DFT results

HSE06+D3(BJ) gives neutral Sn on the Hf site (Sn_Hf) in SnHfSe₂Te₂ (P3̄m1, No. 164) (24-atom supercell, referenced to the pure elements) (remark: doubtful: it includes the strain energy of another functional's geometry) an E_form of 3.08 eV. MACE-MPA-0 (machine-learned potential) gives a neutral Mn vacancy (next to 6 Mn and 8 Nb) in Nb4Mn5Al (P4/mmm) (40-atom cell, from the pure elements) an E_form of 1.90 eV. DFT-PBEsol gives neutral interstitial Zn (Znᵢ) in Zn₅Cd₃S₄Se₄ (P3m1, No. 156) (48-atom supercell, referenced to the pure elements) an E_form of 1.78 eV. DFT-PBEsol gives a neutral Fe vacancy (site 2 of 3) in Fe5NiB6 (Amm2) (36-atom cell, from the pure elements) an E_form of 1.96 eV. DFT (r2SCAN) gives a neutral missing Sc atom (v_Sc) (site 2 of 2) in AlSc₄YN₆ (C2/m, No. 12) (36-atom supercell, referenced to the pure elements) an E_form of 9.61 eV. DFT (r2SCAN) gives neutral B on the As site (B_As) (next to 3 Al and 1 In) in Al₂InBAs₄ (R3m, No. 160) (32-atom supercell, referenced to the pure elements) (remark: doubtful) an E_form of 2.72 eV. DFT-PBEsol predicts that a neutral Cd vacancy (site 1 of 5) in Cd5Zn2Te7 (R3m) (42-atom cell, from the pure elements) has an E_form of 2.28 eV. r²SCAN+rVV10 predicts that neutral interstitial Cu (Cuᵢ) in AlGaAsSb (P4̄m2, No. 115) (32-atom supercell, referenced to the pure elements) has an E_form of 1.79 eV. r²SCAN+SOC predicts that neutral Ag on the Pt site (Ag_Pt) (site 4 of 4) in Cu₂AgPt₉ (P4/mmm, No. 123) (48-atom supercell, referenced to the pure elements) (remark: doubtful: it includes the strain energy of another functional's geometry) has an E_form of 0.30 eV. r²SCAN+rVV10 gives a neutral W vacancy (site 1 of 2) in W2MoVSe8 (Pmm2) (24-atom cell, from the pure elements) an E_form of 5.01 eV. DFT (r2SCAN) predicts that neutral Sr on the Ba site (Sr_Ba) in Ag₆SrBa₂ (P3̄1m, No. 162) (27-atom supercell, referenced to the pure elements) has an E_form of 0.05 eV. DFT (r2SCAN) gives neutral Sr on the Y site (Sr_Y) (site 1 of 3) in Zn₄Y₃Sr (P4/mmm, No. 123) (32-atom supercell, referenced to the pure elements) an E_form of 0.62 eV.